Task: estimate the r²SCAN+rVV10 result for tetragonal Ca2MgCrN4 (space group I-4, no. 82).
Answer: density 3.32 g/cm³, energy above competing phases 133 meV/atom and cohesive energy 4.64 eV/atom

Task: estimate the r2SCAN result for rhombohedral HfMoC2 (space group R3m, no. 160).
Answer: density 10.86 g/cm³, energy above competing phases 103 meV/atom, cohesive energy 7.33 eV/atom and states at Fermi level 0.02 per eV per atom

Task: estimate the r2SCAN result for CsLiTi2Ir11Sb2 (space group P4/mmm).
Answer: density 14.06 g/cm³, energy above competing phases 76 meV/atom, cohesive energy 6.05 eV/atom and states at Fermi level 0.65 per eV per atom

Q: What does r2SCAN give for orthorhombic TiTa3Si2 (space group Cmmm, no. 65)?
A: The density is 11.28 g/cm³, the energy above competing phases is -6 meV/atom, the cohesive energy is 6.97 eV/atom and the states at Fermi level is 0.58 per eV per atom.

Task: estimate the r2SCAN result for orthorhombic MgTi3Fe2Zn (space group Cmmm, no. 65).
Answer: density 5.42 g/cm³, energy above competing phases 86 meV/atom, cohesive energy 3.92 eV/atom and states at Fermi level 0.59 per eV per atom

Task: estimate the r2SCAN result for orthorhombic YCrWO6 (space group Pna21, no. 33).
Answer: density 6.79 g/cm³, energy above competing phases -19 meV/atom and cohesive energy 6.50 eV/atom

Q: What does r²SCAN+rVV10 give for triclinic ScAs2I9 (space group P1, no. 1)?
A: The density is 4.95 g/cm³, the energy above competing phases is 2 meV/atom and the cohesive energy is 2.56 eV/atom.

Task: estimate the r²SCAN+rVV10 result for CsRb(SH)(SeH) (space group P4).
Answer: density 3.70 g/cm³, energy above competing phases 5 meV/atom and cohesive energy 2.91 eV/atom

Task: estimate the r²SCANh result for Ca7CuZn8O16 (space group P21).
Answer: density 5.01 g/cm³ and energy above competing phases 71 meV/atom

Q: What does r2SCAN give for KNi5Ge3 (space group P4/mmm)?
A: The density is 6.84 g/cm³, the cohesive energy is 4.15 eV/atom and the states at Fermi level is 0.563 per eV per atom.

Task: estimate the r²SCAN+rVV10 result for rhombohedral NaInTe2 (space group R-3m, no. 166).
Answer: density 5.49 g/cm³, energy above competing phases 33 meV/atom and cohesive energy 2.89 eV/atom

Q: What does r2SCAN give for rhombohedral Ge2O3 (space group R-3c, no. 167)?
A: The density is 3.80 g/cm³, the energy above competing phases is 129 meV/atom and the cohesive energy is 4.76 eV/atom.